Formula  Symmetry  Case  Theory  Remark  Energy of substitution [eV]
ordered In₀.₆₂₅Al₀.₃₇₅N  Pm  C_N center (site 1 of 6), 1 out of 16  DFT-LDA  doubtful: it includes the strain energy of another functional's geometry  4.30
CuAu-type IrNb  -  Ca_Ir center, 1 out of 16  GGA-PBEsol  -  3.40
gamma′-Co₄N  -  Fe_Co center (12-fold site), 1 out of 32  r²SCAN  -  -0.62
cubic FeSrO₃  -  Ru_Sr center, 1 out of 8  GGA-PBEsol  -  7.12
HgCd₂Se₂Te  Cm  Cl_Se center (next to 2 Cd and 2 Hg), 1 out of 12  vdW-DF2  doubtful: it includes the strain energy of another functional's geometry  -0.83
ordered ZnSe₀.₇₅Te₀.₂₅  Pmm2  Bi_Te center, 1 out of 4  rVV10  -  1.41
Al₂MgO₄ spinel  -  Ti_Mg center, 1 out of 8  GGA-PBEsol  -  2.95
alpha-Cr  -  Pb_Cr center, 1 out of 32  GGA-PBEsol  doubtful: two programs disagree under PBEsol  3.24
HfRuPtSi2  I-4m2  Cu substituting for Pt, 1 in 5  PET-OMat-S (machine-learned potential)  -  1.43
FeCo2Ga  Fm-3m  Sn substituting for Fe, 1 in 8  PET-OMat-S (machine-learned potential)  -  1.07
BiCu₂LaO₂Se₂  P4mm  Cd_Bi center, 1 out of 4  DFT-LDA  doubtful: it includes the strain energy of another functional's geometry  0.50
Sc2BiSe  R-3m  Ti substituting for Sc, 1 in 14  HSE  -  1.51
Pd2Si  P31m  Ga substituting for Si (site 2 of 2), 1 in 9  r2SCAN+SOC  doubtful: it includes the strain energy of another functional's geometry  -0.02
β-As2Te3  R-3m  Si substituting for Te (3-fold site), 1 in 21  DFT-LDA  doubtful: it includes the strain energy of another functional's geometry  1.34
β-Y₂Si₂O₇  -  Cu_Si center, 1 out of 6  GGA-PBEsol  -  10.36
Rh₅Ru₄  I4/mmm  Pd_Rh center (next to 8 Rh and 4 Ru), 1 out of 15  r2SCAN+rVV10  -  0.22
ScY₂LaP₄  P2/m  Sn_P center (next to 1 La, 2 Sc and 3 Y), 1 out of 16  mBEEF  doubtful: it includes the strain energy of another functional's geometry  2.93
AgCo₃Ti₈  P4/mmm  Cd_Ag center, 1 out of 4  GGA-PBEsol  -  -0.02
L12 Ru₃Nb  Pm3̄m  Ni_Ru center, 1 out of 24  HSE  -  -0.12
Ga₄Ni₃RhY₂  C222  Pb_Ga center (site 1 of 3), 1 out of 12  HSE  doubtful: it includes the strain energy of another functional's geometry  1.10
CuCs₂BrCl₆  I4/mmm  I_Br center, 1 out of 4  MACE-MPA-0 (machine-learned potential)  -  -0.10
Bi₂Si₃O₉  P6₃/m  H_O center (next to 2 Si), 1 out of 18  revTPSS  doubtful: it includes the strain energy of another functional's geometry  6.41
ZrNi5As  P4/mmm  Sn substituting for As, 1 in 4  r2SCAN+SOC  -  1.24
V₂Mg₃O₈  Cmce  Sb_Mg center (site 2 of 2), 1 out of 6  HSE  -  6.20